HSE06@PBE predicts that ferroelectric orthorhombic hafnium oxide (100) (5.3 Å film) has an ionization energy of 8.51 eV.

PBEsol gives In2MoO6 (001) in P42/mnm (14.4 Å film) an ionization energy of 4.52 eV.

PBEsol+D3 predicts that a sheet of PbCdTe2 in R3m (2 layers) (remark: doubtful) has an ionization energy of 4.99 eV.

PBEsol gives a (001) slab of zirconium germanate (ZrGeO4) (about 11 Å thick, with S for the outermost O) an ionization energy of 6.04 eV.

SCAN predicts that a (010) slab of YScInN3 (about 7 Å thick (on the ordered crystal's own axes), with La for the outermost Y) has an ionization energy of 3.45 eV.

HSEsol predicts that the (100) surface of BiCuSeO in P4/nmm (7.9 Å film) has an ionization energy of 4.94 eV.

revPBE predicts that a sheet of PtSe2 has an ionization energy of 5.62 eV.

PBEsol gives ordered Mg0.5Zn0.5F2 (100) in Cmmm (10.1 Å film) an ionization energy of 8.75 eV.

PBE+D3+SOC gives a sheet of hexagonal GaTe in P63/mmc (3 layers) an ionization energy of 4.59 eV. Measurements on GaTe (C2/m) find an ionisation energy of 4.95 eV.

HSE06 predicts that a sheet of Bi3SbTe6 in Cm (1 layer) has an ionization energy of 5.55 eV.

r2SCAN+D3(BJ) gives an atomically thin sheet of monoclinic arsenic triselenide in P21/c (1 layer) an ionization energy of 5.69 eV.

LDA gives YLuN2 (110) in P4/mmm (9.5 Å film) an ionization energy of 3.46 eV.

PBE gives the (001) surface plane of hafnium oxysulfide (HfOS) in P213 (11.3 Å film) an ionization energy of 5.03 eV.

PBEsol gives β-mercury sulfide (110) in F-43m (12.5 Å film) an ionization energy of 5.51 eV. Experimentally, HgS (phase not stated) has an ionisation energy of 5.9 eV (photoelectric threshold).

r2SCAN gives a (001) slab of gallium nitride (GaN) (about 8 Å thick) an ionization energy of 4.86 eV.

rev-vdW-DF2 gives an atomically thin sheet of stannous sulfate (SnSO4) in Pnma (2 layers) an ionization energy of 8.31 eV.